At the HSE level, Gd₂W₂MoO₁₂ (gadolinium tungsten molybdenum oxide) (P2₁2₁2₁, No. 19) shows a theoretical band gap of 5.9 eV.
At the Meep, on r2SCAN level, intermetallic Hf₂Bi (I4/mmm, No. 139) shows an image contrast of the mask's dense lines of 93.1 % and a mask-induced best-focus difference between two pitches of 8.1 nm.
According to HSE, Ge2O3 (R-3c) has a high-frequency dielectric constant of 3.12, a min. optical phonon freq. (Γ point) of 33 cm⁻¹ and a top of the phonon spectrum at Γ with the LO–TO correction applied of 964 cm⁻¹.
According to r2SCAN+U+rVV10, KMnZrF7 (C2/m) has a shear elastic modulus of 23 GPa and an E-modulus of 60 GPa.
According to r2SCAN+rVV10, the (121) face of AgGaP₄Si₂ (I4̄, No. 82) has a surface energy per unit area of 1.1 J/m².
According to r2SCAN, from the optical spectrum, ordered Sc₀.₅Al₉.₅N₉ (P3m1, No. 156) has a free-carrier plasma energy of 2.42 eV.
At the DD-r2SCANH with spin-orbit coupling level, KAg2SbS4 (I-42m) shows a theoretical band gap of 1.8 eV.
At the r²SCAN level, NRhRuY₄Zr (C2, No. 5) shows a V/N of 21 Å³ per atom.
According to G0W0 from r2SCAN (with r2SCAN's spin-orbit coupling added), AgBiP₂Se₆ (R3, No. 146) has a theoretical direct QP gap (G₀W₀+SOC) of 2.14 eV and a smallest vertical gap minus band gap by single-shot GW including spin-orbit effects of 0.09 eV.
At the r2SCAN+U level, La2Ti2O7 (P21) shows a total magnetic moment per atom of 0.0 Bohr magnetons per atom.
According to Boltzmann equation in r2SCAN+U+rVV10, NiGeO3 (R-3) (temperature: 300) (remark: without scattering by spins) has a directionally averaged lattice thermal conductivity κ_lat at room temperature from r2SCAN+U with van der Waals corrections of 19.8 W/(m·K), a lowest directional κ_L at room temperature (r2SCAN+U, phonon BTE) of 18.16 W/(m·K) and a lattice thermal conductivity anisotropy κ_max/κ_min at room temperature (r2SCAN+U, BTE) of 1.14.
At the HSE06+D3 level, PtSe₂ (platinum selenide) (R3̄m, No. 166) shows an ε_s of 15.
According to r2SCAN+U, the (111) face of GeO₄V₂ (Fd3̄m, No. 227) has a surface energy per unit area of 0.8 J/m².
At the r2SCAN+rVV10 level, Zn2GeSe4 (I-42m) shows a density ρ of 5.14 g cm⁻³, a signed distance to the hull of all other phases (positive above) of 5 meV per atom and an E_coh of 3.20 eV/atom.
According to r²SCAN, BaRuIrB₂ (barium ruthenium iridium boride) (I4̄m2, No. 119) has a total magnetic moment per atom of 0.0 Bohr magnetons per atom.
At the r²SCAN level, NiGe (nickel germanide) (P4/nmm, No. 129) shows a ΔE_f of -0.1 eV/atom.